Calculated properties

Hf2ZrNbO8 in P-4m2, -1.2% biaxial strain in the (001) plane by PBEsol => strain energy Es 6.294 meV per atom, average in-plane stress (tensile positive) -7.571 GPa
Ga3Al3NAs5 in Pm, +1.2% uniaxial strain along [001] by PET-MAD-S 1.6 (machine-learned potential) => strain energy Es 1.084 meV per atom, σ (uniaxial, tension positive) 1.455 GPa
InGa3O6 in Cm, -0.5% biaxial strain in the (010) plane by GFN1-xTB (tight binding) => strain energy Es 0.305 meV per atom, average in-plane stress (tensile positive) -0.763 GPa
Mg7SiN6 in Ibam, +1.6% biaxial strain in the (001) plane, other dimensions held by MACE-MPA-0+D3(BJ) (machine-learned potential) => strain energy Es 5.658 meV per atom, average in-plane stress (tensile positive) 4.888 GPa
AlB7N8 in Cm, +1% biaxial strain in the (001) plane by CHGNet 0.3.0 (machine-learned potential) => strain energy Es 2.262 meV per atom, average in-plane stress (tensile positive) 5.555 GPa
ordered Sn0.25Ge0.75 in P-3m1, -0.8% biaxial strain in the (0001) plane by RPBE => strain energy Es 1.426 meV per atom, average in-plane stress (tensile positive) -0.973 GPa
LiInW2O8 in C2/c, +4.5% shear strain between [100] and [010] by PBEsol => strain energy Es 2.752 meV per atom, stress in shear 1.693 GPa
gamma-Si3N4, +0.75% biaxial strain in the (001) plane by r2SCAN => strain energy Es 1.771 meV per atom, average in-plane stress (tensile positive) 4.527 GPa
In2Al3NP4 in Cm, -2% biaxial strain in the (010) plane by MACE-MPA-0 (machine-learned potential) => strain energy Es 9.142 meV per atom, average in-plane stress (tensile positive) -3.693 GPa
SnSi2Ge3 in C222, +1% biaxial strain in the (001) plane by PET-OMat-S (machine-learned potential) => strain energy Es 1.522 meV per atom, average in-plane stress (tensile positive) 1.018 GPa
ordered LiTa0.5Nb0.5O3 in C2, -2.25% biaxial strain in the (001) plane by MACE-MPA-0 (machine-learned potential) => strain energy Es 9.448 meV per atom, average in-plane stress (tensile positive) -5.556 GPa
Ba2TiSnO6 in P4/mmm, +2.4% uniaxial strain along [001], other dimensions held by SevenNet-0 (machine-learned potential) => strain energy Es 5.970 meV per atom, σ (uniaxial, tension positive) 5.507 GPa
RbAu in Pm-3m, -4.5% biaxial strain in the (001) plane, other dimensions held by PBEsol => strain energy Es 16.84 meV per atom, average in-plane stress (tensile positive) -1.996 GPa
GeS, sheet, +1.5% biaxial strain in its plane by SevenNet-0 (machine-learned potential) => strain energy Es 2.175 meV per atom, mean in-plane 2D stress (positive = tensile) 0.550 N/m
SnPtS2Se2 in P3m1, +2.4% uniaxial strain along [1-100] by PBE+D3(BJ) => strain energy Es 4.537 meV per atom, σ (uniaxial, tension positive) 2.792 GPa
ordered Sn0.125Ge0.875 in Amm2, +2% uniaxial strain along [100], other dimensions held by PET-OMAD-S (machine-learned potential) => strain energy Es 3.223 meV per atom, σ (uniaxial, tension positive) 2.059 GPa